According to GGA-PBE, Cd$_{2}$BiCl (R3m) (at the lattice parameters of Hg$_{2}$BiCl) has a theoretical band-gap energy of 0.00 eV.